{"formula": "half-Heusler TbNiSb", "sg": "F-43m", "xc": "r²SCAN", "⟨q_Bader⟩(Tb) [e]": 1.50, "⟨q_Bader⟩(Ni) [e]": -0.69, "⟨q_Bader⟩(Sb) [e]": -0.81}
{"formula": "tetragonal Pd7Ga2Sn", "sg": "I4/mmm", "xc": "r²SCAN", "⟨q_Bader⟩(Pd) [e]": -0.30, "⟨q_Bader⟩(Ga) [e]": 0.63, "⟨q_Bader⟩(Sn) [e]": 0.87}
{"formula": "m-hafnia", "xc": "r²SCAN", "⟨q_Bader⟩(Hf) [e]": 2.73, "⟨q_Bader⟩(O) [e]": -1.37}
{"formula": "monoclinic V2IrPt8", "sg": "C2/m", "xc": "r²SCAN", "⟨q_Bader⟩(V) [e]": 1.38, "⟨q_Bader⟩(Ir) [e]": 0.09, "⟨q_Bader⟩(Pt) [e]": -0.36}
{"formula": "monoclinic Ca3UP4", "sg": "P2/c", "xc": "r²SCAN", "⟨q_Bader⟩(Ca) [e]": 1.45, "⟨q_Bader⟩(U) [e]": 1.82, "⟨q_Bader⟩(P) [e]": -1.54}
{"formula": "monoclinic NiPtSe4", "sg": "P2/m", "xc": "r²SCAN+rVV10", "⟨q_Bader⟩(Ni) [e]": 0.50, "⟨q_Bader⟩(Pt) [e]": 0.15, "⟨q_Bader⟩(Se) [e]": -0.16}
{"formula": "triclinic Au5Si2Bi2", "sg": "P-1", "xc": "r²SCAN", "⟨q_Bader⟩(Au) [e]": -0.66, "⟨q_Bader⟩(Si) [e]": 1.07, "⟨q_Bader⟩(Bi) [e]": 0.58}
{"formula": "tetragonal Ca2Ir3CuSi4", "sg": "P-4m2", "xc": "r²SCAN", "⟨q_Bader⟩(Ca) [e]": 1.42, "⟨q_Bader⟩(Ir) [e]": -2.12, "⟨q_Bader⟩(Cu) [e]": -0.11, "⟨q_Bader⟩(Si) [e]": 0.91}